First-principles data

Within r2SCAN, a near-interface V_N in a pseudomorphic Al0.5Ga0.5N/GaN(0001) heterostructure (d = 3.5 Å into Al0.5Ga0.5N from interface 1, (0001) Ga-face of GaN abutting Al0.5Ga0.5N, NN: 2 Al + 2 Ga) (remark: one site in one model; the same calculation in HSE06 missed its lab check) is found to have a defect effective U parameter centered on charge state +2 of -0.12 eV, a defect effective U parameter centered on charge state +1 of 2.64 eV and a defect effective U parameter centered on charge state 0 of 0.38 eV. an interstitial O atom close to the interface of amorphous Al2O3 with single-layer MoS2 (5.5 Å from interface 1 in a-Al2O3, coordinated by 2 Al and 1 O in the +1 charge state and by 3 Al in the -2 charge state) was studied in TASK (remark: one site in one model; not converged with the cell's size; its depth differs with its charge; the same calculation in HSE06 missed its lab check), where its defect effective U parameter centered on charge state -1 equals 0.06 eV. interstitial H close to the interface of HfO2 on the Ga-terminated (001) surface of GaAs (0.7 Å into the amorphous HfO2 from interface 2, the lower cation-terminated (001) face of GaAs against HfO2, bonded to 1 O at charge +1, bonded to 1 O at charge -1) was studied in HSE06 (remark: one site in one model; the H stays a proton, with its electrons on the stack's own atoms; this method missed its lab check), where its defect effective U parameter centered on charge state 0 equals -0.77 eV. a near-interface Ge dangling bond with three Ge back-bonds at GeO2/Ge(110) (distance from interface 1 into the Ge: 0.9 Å) was studied in HSE06 (remark: one site in one model; this method failed its lab check on Si and SiC), where its defect effective U parameter centered on charge state 0 equals 0.34 eV. As-on-In defect near the interface of HfO2 on an In-terminated InAs(001) substrate (3.5 Å into the InAs from interface 2, the lower cation-terminated (001) face of InAs against HfO2, at a site bonded to 4 As) was studied in HSE06 (remark: one site in one model; this method missed its lab check), where its defect effective U parameter centered on charge state +1 equals -0.13 eV. Nb on Hf's site near the interface of amorphous HfO2 on amorphous SiO2 (0.2 Å into the amorphous HfO2 from interface 2, at a site bonded to 7 O) was studied in TASK (remark: one site in one model; includes a wider rearrangement of the stack; not converged with the cell's size; the same calculation in HSE06 missed its lab check), where its defect effective U parameter centered on charge state -2 equals -1.19 eV and its defect effective U parameter centered on charge state -3 equals 2.03 eV. substitutional O on the N site near the Si3N4 surface covered with SiO2 (3-coordinated site (all Si) in amorphous Si3N4, 0.5 Å away from interface 2) was studied in TASK (remark: one site in one model; the same calculation in HSE06 missed its lab check), where its defect effective U parameter centered on charge state 0 equals 0.53 eV. Within HSE06, a V_Ge center in the near-interface region of SiO2-on-Si0.75Ge0.25(110) with Si0.75Ge0.25 strained in plane to Si (at a depth of 6.8 Å in the Si0.75Ge0.25 from interface 1, with 1 Ge + 3 Si as nearest neighbors) (remark: one site in one model; a nearby site is lower; a lower state of another sort isn't counted; this method missed its lab check) is found to have a defect effective U parameter centered on charge state -1 of 0.03 eV. Within HISS, a C vacancy near the interface of SiO2 on 4H-SiC(1-100) (5.6 Å into the 4H-SiC from interface 2, at a site bonded to 4 Si) (remark: one site in one model; the same calculation in HSE06 missed its lab check) is found to have a defect effective U parameter centered on charge state +1 of 0.18 eV, a defect effective U parameter centered on charge state 0 of 0.93 eV and a defect effective U parameter centered on charge state -1 of 0.20 eV. Within HISS, a silicon vacancy close to the Si(001)/Al2O3 interface (3.0 Å into the Si from interface 2, the lower (001) face of Si against Al2O3, at a site bonded to 4 Si) (remark: one site in one model; a nearby site is lower; a lower state of another sort isn't counted; a broken-symmetry spin state; the same calculation in HSE06 missed its lab check) is found to have a defect effective U parameter centered on charge state +1 of 0.28 eV and a defect effective U parameter centered on charge state 0 of 0.86 eV. Within HISS, substitutional zinc (Zn_Hf) near the interface in an amorphous HfO2-on-In3GaZn2O8 stack, both layers amorphous (6-coordinated site (all O) in amorphous HfO2, 1.7 Å away from interface 2) (remark: one site in one model; involves a charge at which the stack's own anions bond to each other; not converged with the cell's size; the same calculation in HSE06 missed its lab check) is found to have a defect effective U parameter centered on charge state +1 of -1.05 eV and a defect effective U parameter centered on charge state -1 of -0.70 eV. Hf on Si's site near the interface of HfO2 on Si(001) (2.7 Å into the Si from interface 2, the lower (001) face of Si against HfO2, at a site bonded to 4 Si) was studied in HSE06 (remark: one site in one model; includes a wider rearrangement of the stack; not converged with the cell's size; its depth differs with its charge), where its defect effective U parameter centered on charge state +1 equals 0.14 eV. a near-interface V_As in a pseudomorphic In0.5Ga0.5P/GaAs(001) heterostructure (interface 1, 2.1 Å into GaAs, 4×Ga coordination) was studied in TASK (remark: one site in one model; the same calculation in HSE06 missed its lab check), where its defect effective U parameter centered on charge state +2 equals -0.36 eV, its defect effective U parameter centered on charge state +1 equals 1.10 eV and its defect effective U parameter centered on charge state 0 equals 0.00 eV. Within TASK, H interstitial near the amorphous HfO2/amorphous Al2O3 interface (distance to interface 1 = 5.8 Å, in a-HfO2, CN(O) = 1 at q = +1, CN(Hf) = 3 at q = -1) (remark: one site in one model; the H stays a proton, with its electrons on the stack's own atoms; its depth differs with its charge; the same calculation in HSE06 missed its lab check) is found to have a defect effective U parameter centered on charge state 0 of -2.00 eV. Within HSE06, substitutional nitrogen (N_O) near the interface in an amorphous Al2O3-on-In3GaZn2O8 stack, both layers amorphous (d = 0.1 Å from interface 1 into a-In3GaZn2O8, first shell 1 Al / 1 Ga / 1 In) (remark: one site in one model; includes a wider rearrangement of the stack; not converged with the cell's size; an unsure charge correction; its depth differs with its charge; this method missed its lab check) is found to have a defect effective U parameter centered on charge state +4 of 0.80 eV, a defect effective U parameter centered on charge state +3 of 0.69 eV and a defect effective U parameter centered on charge state +2 of -0.15 eV. oxygen vacancy near the Al2SiO5/GaN(0001) interface (2.5 Å into amorphous Al2SiO5 from interface 2 (N face, (000-1), of GaN against Al2SiO5), site bonded to 1 Al + 1 Si) was studied in HSE06 (remark: one site in one model; a nearby site is lower; a lower state of another sort isn't counted; not converged with the cell's size; a lower structure may be missing; this method missed its lab check), where its defect effective U parameter centered on charge state +1 equals -0.34 eV. Within TASK, a Ge vacancy near the interface of pseudomorphic Si on Si0.75Ge0.25(001) (interface 1, 2.1 Å into Si0.75Ge0.25, 4×Si coordination) (remark: one site in one model; a nearby site is lower; a lower state of another sort isn't counted; the same calculation in HSE06 missed its lab check) is found to have a defect effective U parameter centered on charge state +1 of 0.12 eV, a defect effective U parameter centered on charge state 0 of 0.57 eV and a defect effective U parameter centered on charge state -1 of 0.08 eV. nitrogen vacancy near the Si3N4/GaN(1-100) interface (at a depth of 0.5 Å in the GaN from interface 2, with 3 Ga + 1 Si as nearest neighbors) was studied in TASK (remark: one site in one model; the same calculation in HSE06 missed its lab check), where its defect effective U parameter centered on charge state 0 equals 0.09 eV, its defect effective U parameter centered on charge state -1 equals 1.82 eV and its defect effective U parameter centered on charge state -2 equals -0.08 eV. Ga_As near the Al2O3/In0.5Ga0.5As(110) interface (IF 2, lower (110) In0.5Ga0.5As face against Al2O3, depth 9.1 Å in In0.5Ga0.5As, NN: 2 Ga, 2 In) was studied in HISS (remark: one site in one model; the same calculation in HSE06 missed its lab check), where its defect effective U parameter centered on charge state +1 equals 0.22 eV, its defect effective U parameter centered on charge state 0 equals 0.47 eV and its defect effective U parameter centered on charge state -1 equals 0.26 eV. substitutional zinc (Zn_Si) near the interface in an amorphous SiO2-on-InGaZnO4 stack, both layers amorphous (4-coordinated site (all O) in amorphous SiO2, 1.1 Å away from interface 1) was studied in TASK (remark: one site in one model; includes a wider rearrangement of the stack; involves a charge at which the stack's own anions bond to each other; not converged with the cell's size; the same calculation in HSE06 missed its lab check), where its defect effective U parameter centered on charge state +1 equals 1.23 eV, its defect effective U parameter centered on charge state 0 equals -0.42 eV and its defect effective U parameter centered on charge state -1 equals 0.42 eV. interstitial O in amorphous Ga-Zn oxide (Ga:Zn = 1:2) (at a site where it rests at charge 0 as a peroxide ion, with O bonded to Ga at 1.94 Å, Ga at 1.94 Å, and O bonded to Zn at 2.05 Å, Zn at 2.06 Å) was studied in HSE06 (remark: a learned potential made the glass; not checked against measurements, and a related check on crystals missed; a single hole may be bound too weakly; one site in one model; a lower form exists; includes a lasting rearrangement of the glass), where its effective correlation energy U equals -0.46 eV. Within r2SCAN+rVV10, an interstitial H atom close to the interface of amorphous SiO2 with single-layer MoS2 (0.4 Å from interface 1 on the monolayer MoS2 side, q = +1: bonded to 1 O, q = -1: bonded to 1 S) (remark: one site in one model; its depth differs with its charge; the same calculation in HSE06 missed its lab check) is found to have a defect effective U parameter centered on charge state 0 of 0.27 eV. Within TASK, H interstitial near the amorphous La2O3/amorphous SiO2 interface (1.6 Å from interface 2 in a-La2O3, coordinated by 1 La and 1 O in the +1 charge state and by 3 La in the -1 charge state) (remark: one site in one model; the H stays a proton, with its electrons on the stack's own atoms; the same calculation in HSE06 missed its lab check) is found to have a defect effective U parameter centered on charge state 0 of -2.55 eV. a silicon vacancy close to the Si(001)/HfSiO4 interface (on the Si side, 4.6 Å from interface 1 (HfSiO4 on the top (001) face of Si), site with 4 Si nearest neighbors) was studied in HSE06 (remark: one site in one model; a nearby site is lower; a lower state of another sort isn't counted; not converged with the cell's size; this method missed its lab check), where its defect effective U parameter centered on charge state +1 equals 0.18 eV, its defect effective U parameter centered on charge state 0 equals 0.78 eV and its defect effective U parameter centered on charge state -1 equals 0.26 eV. O interstitial near the amorphous HfO2/amorphous In2O3 interface (1.7 Å into the amorphous HfO2 from interface 2, bonded to 2 In + 1 O at charge +2, bonded to 2 Hf + 1 In at charge -2) was studied in HISS (remark: one site in one model; includes a wider rearrangement of the stack; the defect moves or rebonds away from this site; not converged with the cell's size; the same calculation in HSE06 missed its lab check), where its defect effective U parameter centered on charge state -1 equals -0.89 eV. Within HISS, an O vacancy near the amorphous SiO2/β-Ga2O3(010) interface (2-coordinated site (all Si) in amorphous SiO2, 5.8 Å away from interface 1) (remark: one site in one model; includes a wider rearrangement of the stack; not converged with the cell's size; the same calculation in HSE06 missed its lab check) is found to have a defect effective U parameter centered on charge state +1 of -1.18 eV. Within TASK, O interstitial near the amorphous HfO2/amorphous InGaZnO4 interface (d = 3.8 Å from interface 1 into the a-HfO2, bonded to 3 Hf (charge +2), bonded to 1 Ga, 2 Hf and 1 In (charge -2)) (remark: one site in one model; the defect moves or rebonds away from this site; the same calculation in HSE06 missed its lab check) is found to have a defect effective U parameter centered on charge state 0 of 2.10 eV. Within HSE06, a near-interface oxygen vacancy in the Al2O3/As-terminated GaAs(001) stack (d = 2.2 Å from interface 1 (upper As-terminated GaAs(001)/a-Al2O3 interface) into amorphous Al2O3, coordinated by 4 Al) (remark: one site in one model; a nearby site is lower; a lower state of another sort isn't counted; includes a wider rearrangement of the stack; not converged with the cell's size; a lower structure may be missing; this method missed its lab check) is found to have a defect effective U parameter centered on charge state +1 of -0.01 eV. Within TASK, a near-interface Si vacancy, HfO2/SiO2 on (001) Si0.75Ge0.25 strained to the Si lattice (IF 4, lower (001) Si0.75Ge0.25 face against SiO2, depth 4.5 Å in Si0.75Ge0.25, NN: 1 Ge, 3 Si) (remark: one site in one model; includes a wider rearrangement of the stack; not converged with the cell's size; the same calculation in HSE06 missed its lab check) is found to have a defect effective U parameter centered on charge state +1 of 0.30 eV, a defect effective U parameter centered on charge state 0 of 0.42 eV and a defect effective U parameter centered on charge state -1 of 0.50 eV. interstitial Ag near the interface of amorphous Al2O3 on amorphous InGa3Zn2O8 (1.5 Å into the amorphous InGa3Zn2O8 from interface 2, bonded to 4 O at charge +3, bonded to 3 O + 1 Zn at charge +1) was studied in HSE06 (remark: one site in one model; includes a wider rearrangement of the stack; the defect moves or rebonds away from this site; not converged with the cell's size), where its defect effective U parameter centered on charge state +2 equals 0.01 eV. interstitial C near the interface of Al2O3 on 4H-SiC(0001) (1.1 Å into the amorphous Al2O3 from interface 1, the Si face, (0001), of 4H-SiC against Al2O3, bonded to 1 Al + 2 O at charge +2, bonded to 3 Al + 1 O at charge -2) was studied in HISS (remark: one site in one model; includes a wider rearrangement of the stack; the same calculation in HSE06 missed its lab check), where its defect effective U parameter centered on charge state +1 equals 0.02 eV. Within r2SCAN, a near-interface V_Ga at SiO2/GaN(1-100) (interface 2, 4.3 Å into GaN, 4×N coordination) (remark: one site in one model; the defect moves or rebonds away from this site; the same calculation in HSE06 missed its lab check) is found to have a defect effective U parameter centered on charge state 0 of 0.89 eV.